Calculated properties

tetragonal Pt₂SeS (P4̄m2, #115); r2SCAN meta-GGA; ΔE_f -0.45 eV per atom
ZrNbGe (I4/mmm); linear response in r2SCAN; electron-phonon coupling constant λ (r2SCAN) 0.35
ZnGaAlGeN4 (I-4); r2SCAN meta-GGA; cell volume per atom 11.1 Å^3/atom
ScTaN2 (P63/mmc); Meep, on r2SCAN; wire-grid polarizer extinction ratio at 248 nm 32.4 dB; pass-axis transmittance of the wire grid at 248 nm 43 %
monoclinic Se₅S (C2, #5), temperature: 600, bands: hse06, carriers: holes, doping: 19; strained cells' levels (r2SCAN, without spin-orbit coupling); hole deformation potential 2.1 eV
rhombohedral CaNiO₂ (R3̄m, #166); r2SCAN+U; largest local moment 1.70 Bohr magnetons; μ_0M_s 0.00 T; magnetic energy difference ΔE = E_other − E_FM (lowest-energy other order) -1 meV per magnetic atom
orthorhombic LiTi₂N₃ (Immm, #71); r2SCAN, Reuss's bound at 300 K; r2SCAN-calculated K_Reuss at 300 K 203.0 GPa
monoclinic IrSi₃As₃ (P2₁, #4); r2SCAN meta-GGA; magnetic moment per atom 0.00 μ_B/atom